[PBE0 with 50% exact exchange] cubic perovskite KMgF₃, share: 50: PBE0 band gap with 50% exact exchange = 13.45 eV